Computed values

gaseous Sb(NCO)3⁻, doublet, anion of: tris(isocyanato)antimony | ωB97X-D3(BJ) | shortest Sb-N distance (center to ligand): 2.044 Å | longest Sb-N distance (center to ligand): 2.283 Å | smallest N-Sb-N angle: 84 degrees | largest N-Sb-N angle: 169 degrees